- Nb2Pd3Pt3 [Pmmm]: PBEsol+SOC density of states N(E) averaged over approximately E_F ± 0.2 eV 0.482 states/eV per atom
- Au2HgSc3 [P4/mmm]: DFT-HSE06 density of states N(E) averaged over approximately E_F ± 0.2 eV 0.452 states/eV per atom
- InRh3Zn2 [P4/mmm]: PBEsol+SOC density of states N(E) averaged over approximately E_F ± 0.2 eV 0.427 states/eV per atom
- Cd3Se4Sn [I4/mmm], (001) in-plane biaxial strain of -3%, no out-of-plane cell relaxation: DFT-PBEsol density of states N(E) averaged over approximately E_F ± 0.2 eV 0.189 states/eV per atom, total energy per atom referenced to zero strain 24.14 meV per atom, direction-averaged in-plane stress σ_ip (positive for tension) -5.854 GPa
- NbTa5 [P-3m1]: SCAN density of states N(E) averaged over approximately E_F ± 0.2 eV 1.275 states/eV per atom
- Al2Ir2MnPdTi2 [P-4m2], (001) in-plane biaxial strain of +2.4%, no out-of-plane cell relaxation: TM density of states N(E) averaged over approximately E_F ± 0.2 eV 0.355 states/eV per atom
- O2Y [I41/amd]: DFT (LDA) density of states N(E) averaged over approximately E_F ± 0.2 eV 2.111 states/eV per atom
- GaHf2Nb [Cmcm]: DFT-PBEsol density of states N(E) averaged over approximately E_F ± 0.2 eV 0.807 states/eV per atom, shear modulus (VRH average) 52.96 GPa, isotropic Young's modulus in the Voigt–Reuss–Hill (VRH) scheme 140.3 GPa, Poisson's ratio (Voigt–Reuss–Hill average) 0.325, longitudinal acoustic velocity (polycrystalline average) 4.176 km/s, S-wave velocity of the polycrystalline material 2.127 km/s